Computed values

HISS predicts that a C_i center in monoclinic zirconium(IV) oxide (total spin moment of 1 μB in the -1 charge state and 0 μB in the -2 charge state, with a metastable structure in the -2 charge state) (remark: one charge is never the lowest (negative U); such values missed their lab check) has a structural relaxation energy of the q = -1 state from the atomic positions of the q = -2 state of 1.26 eV, a Huang–Rhys factor for lattice relaxation after the charge-state change -2 → -1, evaluated in charge state -1 of 27, an effective phonon energy at charge -1, -1/-2 configuration coordinate of 41 meV, a structural relaxation energy of the q = -2 state from the atomic positions of the q = -1 state of 1.27 eV, a Huang–Rhys factor for lattice relaxation after the charge-state change -1 → -2, evaluated in charge state -2 of 26 and an effective phonon energy at charge -2, -1/-2 configuration coordinate of 45 meV.